crystal  theory  remark  formation energy (reference species: CH$_{4}$(g), H$_{2}$(g)) [eV]
CHC(ads) on Mo(110)  RPBE//rev-vdW-DF2  the same calculation in rev-vdW-DF2 missed its lab check  1.72